First-principles data

According to LAK on r2SCAN geometries, an O atom (bonded to 2 Ga and 1 Zn; 3.83 Å from the defect) at interstitial H (charge +1; as a hydroxyl; nearest metals Ga at 2.5 Å, Ga at 2.6 Å, Ga at 3.1 Å, Ga at 3.4 Å and Ga at 3.5 Å) in a-Ga-Zn-O (cation ratio Ga:Zn = 5:1) (remark: such values missed their lab check; a learned potential made the glass) has a ¹⁷O quadrupolar coupling constant C_Q of 4.88 MHz.